DFT-r2SCAN run on LiTaN2 (Fd-3m, #227) finished: shear modulus = 124.7 GPa, Young's modulus = 303 GPa